Simulation summary

[hybrid DFT (HSE06)] tetragonal RuCu3Al4 in P4/mmm (remark: without LO-TO splitting): highest zone-center phonon frequency = 408 cm-1